Computed values

formula; symmetry; case; theory; remark; N(E) within ~0.2 eV of EF [states/eV per atom]
CaNiSb₂(100) slab; P4/nmm; t_film = 4.3 Å; DFT-r2SCAN; doubtful; 0.597
Ti₂NbSi₆(001) slab; C222; t_film = 19.7 Å; DFT-PBEsol; -; 0.444
Sr₂Pt₂Al₃; C2/m; -; HISS; -; 0.315
Sr2CaMg3; -; (110) film, about 9 Å thick (on the ordered crystal's own axes); DFT-PBEsol; -; 1.026
MgGa₅(110) slab; C2/m; t_film = 14.7 Å; DFT-r2SCAN; -; 0.344
Au5Ag2In3; C2/c; (001) surface, 5.2 Å film; SOGGA; doubtful; 0.336
SrIr₄Ga₂Ge₄(001) slab; I-42m; t_film = 8.9 Å; DFT-r2SCAN; -; 0.450
Hf₂ZrC₂N; P3m1; -; r2SCAN+SOC; -; 0.156
Ru₅Pt(11-20) slab; P-6m2; t_film = 4.1 Å; DFT-HSE06; -; 0.735
LaY₂Sc₂(100) slab; P4/mbm; t_film = 9.1 Å; vdW-DF3-opt1; -; 1.986
Ir₄Zn₅(110) slab; I4/mmm; t_film = 22.5 Å; HSEsol; -; 0.488
lanthanum cobalt oxyphosphide(100) slab; P4/nmm; t_film = 3.9 Å; vdW-DF-C09; doubtful; 0.458
Ni₂CuIn₂(10-10) slab; P-3m1; t_film = 14.3 Å; N12; -; 0.540
YScSb₂(001) slab; Pmmn; t_film = 8.4 Å; DFT-r2SCAN; -; 0.107
WB2; R-3m; -; r2SCAN+SOC; -; 0.109
Ru₂CoAl₃(101) slab; P4/mmm; t_film = 5.6 Å; DFT-PBEsol; doubtful; 1.070
Sc₅Ni₄Zn(110) slab; P4/mmm; t_film = 6.7 Å; DFT-HSE06; doubtful; 0.552
TaWAu; -; (100) film, about 8 Å thick, with Cu for the outermost Au; DFT-HSE06; -; 0.543
Mo₈Ru(110) slab; I4/mmm; t_film = 19.8 Å; DFT-HSE06; -; 0.679
NbMoGe₄(100) slab; C2/m; t_film = 12.5 Å; HSE03; -; 0.463
Hf₂NiZnN(101) slab; P4/nmm; t_film = 13.0 Å; vdW-DF3-opt1; -; 0.557
AuCuIn; -; (001) film, about 14 Å thick (on the ordered crystal's own axes), with Pd for the outermost In; DFT-HSE06; doubtful; 0.308
Zr₂PdZn₂; P4/mbm; -; DFT-r2SCAN; -; 0.690
Nb₂Rh₅Pt₅(100) slab; C2/m; t_film = 5.2 Å; HISS; -; 0.582